Computed values

(110)-oriented Co3 Fe2 Mn1 surface (P4/mmm), 8.0 Å film by DFT (r2SCAN) -> net magnetic moment μ 2.43 μB/atom